Simulation summary

rhombohedral perovskite cesium germanium chloride; HSEsol; net magnetic moment: 0.00 μB per atom
RuRh3B4 [Pmm2]; DFT (r2SCAN); net magnetic moment: 0.00 μB per atom